First-principles data

Q: What does rev-vdW-DF2 give for adsorbed Ni(CO)2 on Ni/Si-terminated NiSi(111)?
A: The smallest bond length between Ni of the adsorbate and Si of the surface is 2.39 Å, the shortest bond from adsorbate Ni to surface Ni is 2.71 Å, the maximum Ni–C bond distance in the adsorbate is 1.81 Å and the C–O bond length in the adsorbate is 1.15 Å.

Task: estimate the HSE06 result for interstitial Cl in amorphous In-Ga-Zn oxide (In:Ga:Zn = 1:1:2) (mean over sites, Fermi level at the conduction band minimum, against ½Cl2) (remark: a learned potential made the glass; not checked against measurements).
Answer: energy required to form the defect in charge state -1 -0.98 eV

Q: What does rev-vdW-DF2//r2SCAN+rVV10 give for the etch step (*Si)SiF3 + H2O(g) → *SiH + SiF3(OH)(g) (H2O breaking the last Si-Si back bond; once the site has reacted with 2 F2) on Si(111):F (1 F per top Si) (1.15 nm² surface cell) (remark: not checked against measurements; an adsorbed atom starts beneath the surface)?
A: The adsorption energy of the pre-reaction complex (negative if exothermic) is -0.37 eV.

Task: estimate the HSE06 result for scandium-doped tetragonal Hf0.5Zr0.5O2 (P42/nmc), 6.25% of cation sites, with O vacancies on 1.56% (compensating) plus 1.56% (uncompensated) of O sites (zero external stress, random alloy modelled by one Hf15Zr15Sc2O62 SQS) (remark: not checked against measurements; the tetragonal cell is distorted, and is tetragonal only on average).
Answer: ε_∞ (mean) 4.69

Task: estimate the r2SCAN-D4//PBE0-D3(BJ) result for the gas-phase reaction AlI3 → AlI2 + I (remark: not checked against measurements).
Answer: enthalpy of bond dissociation at 298 K 309.1 kJ/mol

Q: What does CCSD(T)//ωB97X-D3(BJ) give for gaseous MoCp(OH) (name: (cyclopentadienyl)(hydroxo)molybdenum) (remark: not checked against measurements)?
A: The VIE is 6.35 eV, the adiabatic IP is 6.18 eV, the adiabatic electron affinity is 0.49 eV and the vertical detachment energy of the anion is 0.48 eV.

Q: What does transition-state theory on rev-vdW-DF2//r2SCAN+rVV10 give for the reaction WF6 → WF5* + F* (opening one of the surface's Si-O bonds) on a-SiO2 with a surface OH coverage of 4.1 per nm² (1.45 nm² periodic slab, gas held at 10 Pa) (remark: this method missed its lab check on sticking probabilities; one patch of a glass that a learned potential made; the slab has a lower form; with estimated vibrations)?
A: The log10 of the first-order rate constant for reaction of the adsorbed species, in s⁻¹, at 250 °C is 2.0.

Task: estimate the rev-vdW-DF2 result for the step c-[CCCHCHCHCH](ad) → c-[CCCCHCHCH](ad) + H(ad) on the Si-terminated (112) facet of tetragonal-phase WSi2 (remark: a much lower path may exist).
Answer: r(C···H) of the scissile bond in the transition structure 1.23 Å, abs(ν_imag) at the TS, rigid slab 96 cm-1, Q_ads^TS (Bader, net) -1.97 e and ZPE correction to the forward barrier -0.16 eV

Q: What does scalar-relativistic ωB97M-V give for an isolated pair of neutral Cd and Au atoms (lowest electronic state found, head-on collision, by centre-of-mass energy) (remark: not checked against measurements)?
A: The minimum approach distance at an energy of 1000 eV is 0.754 Å and the minimum approach distance at an energy of 3000 eV is 0.555 Å.

Q: What does r2SCAN+rVV10//rev-vdW-DF2 give for AlH(CH3)Cl adsorbed on Al-terminated γ-TiAl(110) (remark: the same calculation in rev-vdW-DF2 missed its lab check; the slab's lower magnetic state isn't used)?
A: The surface binding energy of the adsorbate, E_b (negative if bound) is -2.00 eV and the ΔE_form (ref. Al(s), CH4(g), HCl(g), H2(g)) is -1.94 eV.

Q: What does PBE0-D3(BJ)//ωB97X-D3(BJ) give for the formation of MoF4 and HF from MoF5 and a free H atom via gas-phase abstraction (remark: the same calculation in ωB97M-V missed its lab check on transition metals' reaction enthalpies)?
A: The Δ_rH(298 K) is -168.1 kJ/mol.

Q: What does PBEsol ΔSCF on r2SCAN+rVV10 geometries give for a surface Ru atom (bonded to 9 Ru, and to C of the adsorbate; 0.1 Å above the adsorbate-free surface's top heavy atom; one of 2 alike) beside reacted GaEt3 (split into C2H5Ga (on Ru) and 2 × C2H5 (on Ru)) on clean Ru(0001) (areal coverage of 0.99 per square nanometer) (remark: its lab check passed, but had no case like this; other products may be lower)?
A: The E_B(Ru 3d5/2) (E_F = 0, calibrated to one experimental line) is 279.78 eV and the XPS chemical shift of Ru 3d5/2 from the substrate component is -0.21 eV.

Q: What does PBEsol on r2SCAN geometries give for the mean line of the regular W atoms inside the electrode in a stack of W(110)/amorphous Al2O3/W(110) with an excess of 6.2 O atoms nm⁻² (remark: one small model of the interface; the stack has a lower, rebuilt form)?
A: The SD of the initial-state W 4f CLS over atomic sites is 0.02 eV.

Q: What does r2SCAN give for GaAs (F-43m) (in shear on (111) along [-1-12], other stresses relaxed)?
A: The strain normal to the shear plane at 21% shear strain is 1.7 %, the strain normal to the shear plane at 24.5% shear strain is 2.3 %, the strain normal to the shear plane at 28% shear strain is 2.9 %, the strain normal to the shear plane at 31.5% shear strain is 3.5 % and the strain normal to the shear plane at 35% shear strain is 3.7 %.

Q: What does r2SCAN+rVV10//rev-vdW-DF2 give for AlH2(dmap) adsorbed on Al-terminated θ-CuAl2(001) (dmap: 1-dimethylamino-2-propoxide) (remark: the same calculation in rev-vdW-DF2 missed its lab check)?
A: The surface binding energy of the adsorbate, E_b (negative if bound) is -2.53 eV and the reaction energy of formation from solid aluminum and the gases CH4, H2O, NH3 and H2 is 1.77 eV.

Q: What does r2SCAN give for an In atom (bonded to 6 O; 3.98 Å from the defect) at an O vacancy (charge 0; the missing O was bonded to 1 In, 1 Ga and 2 Zn; nearest metals Ga at 1.7 Å, Zn at 1.8 Å, Zn at 1.9 Å, In at 2.6 Å and Ga at 3.3 Å) in amorphous phase of In-Ga-Zn-O with 3:1:2 cation stoichiometry (remark: not checked against measurements; a learned potential made the glass; with the core hole its sign may differ)?
A: The initial-state In 1s binding energy relative to the average for indium in the defect-free film is -0.10 eV and the In 1s binding energy shift in the initial-state approximation, relative to the same atom without the defect is 0.04 eV.

Q: What does B2GP-PLYP-D3(BJ)//ωB97X-D3(BJ) give for the gas-phase dissociative electron attachment e⁻ + SiH2(NHtBu) → SiH2⁻ + NHtBu (remark: not checked against measurements)?
A: The thermochemical threshold E_th(0 K) is 2.28 eV.

Task: estimate the optB88-vdW//rev-vdW-DF2 result for RuO4 adsorbed on Al-terminated RuAl(100) precovered with 22.3 Ru per nm² (1.07 nm² cell) (remark: the same calculation in rev-vdW-DF2 missed its lab check on clean surfaces; the program warned about an electronic state; it may split as it lands; the surface itself rearranges; the layer is metastable).
Answer: coverage-induced change in adsorption energy from the clean surface (positive if weaker) -0.06 eV

Q: What does r2SCAN give for slip by 1/6[11-2] on (111) in zinc selenide (ZnSe) (#216) (glide set, free-electron concentration of 10×10²⁰ cm⁻³)?
A: The modulus of the Burgers vector for this slip is 2.313 Å.

Task: estimate the r2SCAN with HSE06 band edges result for Be on Sc's site in ScAl7N8 (Cm) (an ordered alloy, with the pure elements as reservoirs) (remark: not checked against measurements).
Answer: defect formation enthalpy with the Fermi energy at midgap 1.75 eV and defect charge state q (E_F at midgap) -1 e

Q: What does ωB97M-V//PBE0-D3(BJ) give for the gas-phase reaction Pb(NEt2)2 → PbH(NEt2) + EtN=CHMe (remark: not checked against measurements)?
A: The one-step enthalpy of the transition state relative to the reactants at 298 K is 108.7 kJ/mol, the one-step Gibbs energy of the transition state relative to the reactants at 298 K and 1 bar is 110 kJ/mol, the one-step Gibbs energy of the transition state relative to the reactants at 500 K and 1 bar is 110 kJ/mol and the one-step Gibbs energy of the transition state relative to the reactants at 700 K and 1 bar is 111 kJ/mol.

Task: estimate the harmonic transition-state theory on optB88-vdW//rev-vdW-DF2 result for the decomposition of surface-bound CHCHCHCHCC to surface-bound CCHCHCHCC and hydrogen adatom on Mo(111) (remark: the same calculation in rev-vdW-DF2 missed its lab check on barriers).
Answer: log10(k_f/s⁻¹) at 200 °C 10.9, log10(k_f/s⁻¹) at 300 °C 11.2, log10(k_f/s⁻¹) at 400 °C 11.4 and log₁₀(k_−1/s⁻¹), reverse step, per site with θ = 1 for each reacting adsorbate, T = 300 °C 5.8

Task: estimate the optB88-vdW//rev-vdW-DF2 result for Ti(C6H6) adsorbed on Si-terminated TiSi2(111) (Strukturbericht C54) (remark: the same calculation in rev-vdW-DF2 missed its lab check).
Answer: formation energy relative to Ti(s), CH4(g) and H2(g) 4.10 eV

Task: estimate the r2SCAN+rVV10 result for the reaction Si-O + H2 → Si-H + H-O of one molecule with one Si-O bond in organosilicate glass (SiCOH) with CH3/Si = 1 (Si22C22O33H66 model) (in the product formed at one typical bond 1.63 Å long, which had 3 O and 1 C around the attacked silicon and 2 Si around the outgoing oxygen at 148° to the bond) (remark: the glass is a bond-switching model).
Answer: distance between the attacked Si and the leaving O 2.95 Å, distance from the molecule-derived attacking H to the attacked Si site 1.48 Å, internuclear distance r between the attacking and transferred H atoms of the molecule 2.88 Å and interatomic distance between the departing O and the migrating H 0.97 Å

Q: What does LAK on r2SCAN geometries give for a Ga atom (bonded to 4 O; to 5 O without the defect; 2.58 Å from the defect) at an O vacancy (charge +2; the missing O was bonded to 3 Ga; nearest metals Ga at 2.1 Å, Ga at 2.6 Å, Ga at 2.7 Å, Ga at 3.1 Å and Ga at 3.4 Å) in a-In-Ga-O (cation ratio In:Ga = 1:5) (remark: such values missed their lab check; a learned potential made the glass; includes a lasting rearrangement of the glass)?
A: The ⁷¹Ga C_Q is 16.6 MHz.

Task: estimate the ωB97M-V/SMD//B3LYP-D4 result for the transition state in the aqueous cleavage of the Ga-N bond of Ga(OH)2(H2O)-NH2 (a cluster model of GaN) by acid hydrolysis with H3O⁺ (3 further explicit waters, etchant at 1 mol/L, hydrolysis; at this point: Ga-N breaks and H transfer).
Answer: Wiberg bond order between the central Ga and the leaving N 0.13, IAO atomic charge at the Ga centre 1.40 e and net atomic charge of the leaving N from IAO population analysis -0.83 e

Q: What does transition-state theory on rev-vdW-DF2//r2SCAN+rVV10 give for the reaction [C2H3O2]* + Hf(OtBu)4 → OtBu* + [C2H3O2]Hf(OtBu)3 (Hf(OtBu)4 = tetrakis(tert-butoxo)hafnium) at a full inhibitor layer of acetic acid (bound by AcOH + NH2* → C2H3O2* + NH3; 4.3 per nm²), less one molecule per cell, on amorphous Si3N4 with 4.3 NH2 and 4.3 NH per 100 Å² of surface (1.16 nm² periodic slab, gas held at 10 Pa) (remark: not checked against measurements; an unconfirmed saddle; crowded by its periodic images; its edge-sharing tetrahedra may be unusually reactive; one patch of a glass that a learned potential made; the slab has a lower form; with estimated vibrations)?
A: The log10 of the first-order rate constant for reaction of the adsorbed species, in s⁻¹, at 250 °C is -18.5.

Task: estimate the ωB97X-D3(BJ) result for the gas-phase ligand exchange via proton transfer MoCl4 + (CH3)3CNH2 → Mo((CH3)3CNH)Cl3 + HCl.
Answer: new Mo–N bond length in the first product 1.86 Å, Mayer bond order (MBO) of the newly formed Mo–N bond in the first product 1.25, Hirshfeld atomic charge of molybdenum in product 1 0.61 e, new H–Cl bond length in the second product 1.28 Å and Mayer bond order of the second product's new hydrogen–chlorine bond 0.99

Task: estimate the transition-state theory on r2SCAN+rVV10 (no better than guessing on published processes) result for the initial uptake of dicarbonyl(cyclopentadienyl)(ethyl)ruthenium with no inhibitor on clean Pt(111) surface versus an a-SiO2 surface with 4.1 OH groups per nm² (10 Pa precursor partial pressure) (remark: this method missed its lab check on sticking probabilities; first steps on ideal surfaces, not a film's selectivity; one patch of a glass that a learned potential made; the slab has a lower form; this approach missed its lab check on selectivity; uptake on Pt(111) may be too high; uptake on SiO2 is rough).
Answer: log10(R_Pt(111)/R_SiO2) for uptake at 150 °C 6.3, log10(R_Pt(111)/R_SiO2) for uptake at 250 °C 6.1 and log10(R_Pt(111)/R_SiO2) for uptake at 350 °C 5.9

Q: What does ωB97M-V/SMD//B3LYP-D4 give for NH2O⁻-mediated Si–O bond scission in the SiO2 model cluster SiF3-OSi(OH)3 in water (1 M etchant, 3 more waters treated explicitly, associative channel) (remark: this method missed its lab check; in ωB97M-V/SMD it lies below a neighboring minimum, so is no barrier from that side)?
A: The G_rel(TS2) at 25 °C (Si–O bond making, isolated reactants = 0) is -67.1 kJ/mol and the Gibbs free energy of TS3 (H transfer) relative to the separated reactants at 25 °C is -68.1 kJ/mol.

Task: estimate the B2GP-PLYP-D3(BJ)//ωB97X-D3(BJ) result for FeH⁻ formation by electron attachment to gas-phase FeH2 with loss of a neutral hydrogen atom (remark: not checked against measurements).
Answer: thermochemical threshold E_th(0 K) 2.22 eV

Task: estimate the ωB97M-V//ωB97X-D3(BJ) result for the dissociation of PbOF⁻ into PbO⁻ and F in the gas phase (remark: not checked against measurements).
Answer: E_diss at 0 K 4.89 eV